Computed values

With B2GP-PLYP-D3(BJ)//ωB97X-D3(BJ), we obtain for the gas-phase dissociative ionization e⁻ + Mo(iPr)F5 → MoF5 + iPr⁺ + 2 e⁻ (remark: not checked against measurements) a minimum energy thermochemically required for the reaction at 0 K of 8.47 eV.
With LAK on r2SCAN geometries, we obtain for an O atom (neighbours Zn at 1.92 Å (which has 4 O), Zn at 1.95 Å (4 O), In at 2.20 Å (5 O), In at 2.28 Å (5 O); 2.63 Å from the defect) at an O vacancy holding two H (charge +1; as two H on metals; the missing O was bonded to 1 In, 1 Ga and 2 Zn; nearest metals In at 1.8 Å, Zn at 2.2 Å, Zn at 2.2 Å, Ga at 2.3 Å and Zn at 3.5 Å) in amorphous In-Ga-Zn oxide (In:Ga:Zn = 2:1:1) (remark: a learned potential made the glass; the structure isn't a minimum in HSE06; this form is never the stable one in HSE06) a local s spin magnetization inside the PAW sphere of 0.002 electrons and a n_p↑ − n_p↓ within the atomic PAW sphere of 0.072 electrons.
With r2SCAN on PBEsol geometries, we obtain for randomly placed Mo atoms on Ta sites in TaC in Fm-3m (2.9 per 100 lattice sites, or 6% of the Ta sites) a g(E_F), electronic density of states per atom at the Fermi level of 0.30 states/(eV atom).
With r2SCAN+rVV10, we obtain for zinc blende Al0.67Sc0.33N with Ca on 2.08% of the cation sites and O on 2.08% of the anion sites (stress-free, one quasi-random Al31Sc16CaN47O cell) a mean Al charge state from Bader partitioning, positive for electron loss of 2.48 e, a mean Sc charge state from Bader partitioning, positive for electron loss of 1.87 e, a mean Ca charge state from Bader partitioning, positive for electron loss of 1.43 e, a mean N charge state from Bader partitioning, positive for electron loss of -2.27 e and a mean O charge state from Bader partitioning, positive for electron loss of -1.54 e.
With RPBE + dilute-defect thermodynamics with r2SCAN vibrations, we obtain for the Auᵢ defect in monoclinic AuAl intermetallic in P2₁/m (Au-Al split interstitial on the Al site, lowest-energy configuration found, cell with β = 92°) (remark: not checked against measurements) a log10 c_eq (per lattice site) at 400 °C, stoichiometric composition of -10.6, a log₁₀ of the thermal-equilibrium defect concentration per lattice site at 400 °C for an 0.2 at.% Al excess of -11.8 and a log₁₀ of the thermal-equilibrium defect concentration per lattice site at 400 °C for an 0.2 at.% Au excess of -8.6.
With r2SCAN+rVV10//rev-vdW-DF2, we obtain for the splitting of adsorbed CH₃N into adsorbed CH₃ and one nitrogen adatom on the silicon-terminated (210) face of TiSi (axis lengths b < c < a) (remark: not checked against measurements) a ΔE_rxn (species adsorbed separately) of 0.12 eV.
Calculations on F on O's site in amorphous In-Ga-Zn oxide (In:Ga:Zn = 2:1:3) (Fermi level at the conduction band minimum, against ½F2 and ½O2) with r²SCAN (remark: a learned potential made the glass; not checked against measurements; some of its traps are shallow in r2SCAN, and may ionise in a larger cell) yield a standard deviation of the defect formation energy across sites (q = -1) of 0.38 eV.
With r2SCAN+rVV10//rev-vdW-DF2, we obtain for CH₃C* → CH₂C* + H* on C49 TiSi₂(021) (Si-terminated, a < c < b setting) (remark: not checked against measurements) a ΔE_rxn (species adsorbed separately) of 0.33 eV.